Simulation summary

| Formula | Space group | Method | Remark | net magnetic moment μ [Bohr magnetons per atom] |
|---|---|---|---|---|
| AlCo₅Si₂ | Pbam | r2SCAN meta-GGA | - | 0.00 |
| Zr2Te3F2 | P-6m2 | r2SCAN+rVV10 | - | 0.00 |
| ZnFeInO4 | R3m | r2SCAN+U | - | 0.00 |
| Al₂CoSi | Pnma | r2SCAN meta-GGA | - | 0.00 |
| Cu₃Mn₅ | P4/mmm | r2SCAN meta-GGA | the magnetic order is undecided | 0.48 |
| Tl₄O₄C | Cm | r2SCAN meta-GGA | - | 0.00 |
| TiAcBaS₄ | P4/nmm | HSE06 hybrid DFT | - | 0.00 |
| Cu4IrO4 | Fmmm | r2SCAN meta-GGA | - | 0.00 |
| InMnYO₅ | P2₁/c | r2SCAN+U | the magnetic order is undecided | 0.38 |
| SrRu₂SiBi₂ | P2₁/m | r2SCAN meta-GGA | the magnetic order is undecided | 0.00 |
| In₂C | P1̄ | r2SCAN meta-GGA | - | 0.00 |
| Au2MoS4 | C2/m | r2SCAN+rVV10 | - | 0.00 |
| B2 ZnTi | - | r2SCAN meta-GGA | - | 0.00 |
| SnSi₅ | P4/nmm | r2SCAN meta-GGA | - | 0.00 |
| Ag₃ScSb₂ | Amm2 | r2SCAN+rVV10 | - | 0.00 |
| MoZr₂O₇ | P4/mbm | r2SCAN+rVV10 | - | 0.00 |
| V₄La₂Li₃O₁₂ | P4₂/mmc | r2SCAN meta-GGA | - | 0.00 |
| Al₂Ag₃La₃ | P4/mmm | r2SCAN meta-GGA | - | 0.00 |
| ZrRu2O5 | C2/c | r2SCAN meta-GGA | - | 0.00 |
| γ-CuI | F-43m | r2SCAN meta-GGA | - | 0.00 |
| Sc₂LiO₃ | Cmcm | r2SCANh | - | 0.00 |
| Mn2Nb20O17 | I4/mmm | r2SCAN meta-GGA | the magnetic order is undecided | 0.00 |
| Sn₂In₂S₅ | Cmc2₁ | r2SCAN+rVV10 | - | 0.00 |
| Pd₆NiSr₂ | R3̄m | r2SCAN meta-GGA | - | 0.16 |